Simulation summary

Within r2SCANh, TiGaLaRaO6 (R3) is found to have a V/N of 12.5 Å³/atom. CuPd3O4 (Pmna) was studied in r2SCAN+U, where its maximum atomic magnetic moment μ_max equals 0.64 Bohr magnetons, its saturation magnetization equals 0.00 T and its energy advantage of parallel spin alignment over the best alternative arrangement equals -32.1 meV per magnetic atom. The (100) surface of Zr6Ta2O17 (Ima2) was studied in r2SCAN meta-GGA, where its surface energy σ equals 1.61 J/m^2. V2PbBaO7 (P21) was studied in r2SCAN+rVV10, where its magnetization M equals 0.00 μB per atom. The (213) face of In2Zn2Ca (I4/mmm) was studied in r2SCAN meta-GGA, where its work function φ equals 3.71 eV. Within r2SCAN meta-GGA, Bi6BaO (R-3m) (remark: with spin-orbit coupling) is found to have a decomposition energy (negative if stable) of 53 meV atom⁻¹. Within r2SCAN meta-GGA, WRe8C (P-6m2) is found to have a V/N of 13.9 Å³/atom. MgK6Br2Cl6 (Fm-3m) was studied in r2SCAN meta-GGA, where its mass density equals 2.10 g/cm3, its decomposition energy (negative if stable) equals 30 meV atom⁻¹ and its cohesive energy of the solid equals 3.28 eV/atom. Within r2SCAN meta-GGA, Rb2AsTe2 (C2/m) is found to have a magnetization M of 0.00 μB per atom. GaSc3N (Pm-3m) was studied in linear response in r2SCAN, where its electron-phonon interaction constant λ equals 0.19. dirhodium trioxide(III) was studied in r2SCAN meta-GGA, where its calculated lowest direct bandgap equals 0.95 eV. As measured, it has a band gap of 1.2 eV (III). Within r2SCAN meta-GGA, Sn2S (Imma) is found to have a shear modulus μ of 13 GPa and a Young's modulus of elasticity of 33 GPa. Within r2SCAN meta-GGA, Rh2SrP2 (I4/mmm) is found to have a V/N of 18.4 Å³/atom. In2ZnGeN4 (I-4) (temperature: 300, grain: 20) was studied in r2SCAN+rVV10, where its r2SCAN-BTE phonon thermal conductivity at room temperature, maximised over all directions equals 42.29 W/(m K), its mean κ_lat at room temperature with no phonon–isotope scattering (r2SCAN phonon BTE) equals 43.09 W/(m K), its 4-phonon to total scattering rate ratio for heat-carrying modes (phonon BTE, r2SCAN, 300 K) equals 4.2 %, its phonon mean free path at 50% cumulative lattice thermal conductivity at room temperature (BTE, r2SCAN) equals 240.1 nm, its BTE-calculated LTC along the a axis at room temperature using r2SCAN equals 42.29 W/(m K) and its κ_lat,b (300 K, BTE, r2SCAN) equals 42.29 W/(m K). Within Boltzmann equation in the hybrid HSE06, nickel(II) bromate (Ni(BrO3)2) (P21/c) (temperature: 300) (remark: without scattering by spins) is found to have a κ_l,avg (HSE06, T = 300 K) of 2.28 W/(m K), a phonon thermal conductivity κ_ph in the direction where it is lowest, from the Boltzmann equation with HSE06 at room temperature of 1.67 W/(m K) and a κ_L anisotropy (max/min) at room temperature from the HSE06 phonon BTE of 1.81. Within r2SCAN+D3, (SF3)(BF4) (P63mc) is found to have a shear modulus μ of 3 GPa and a Young's modulus of elasticity of 9 GPa.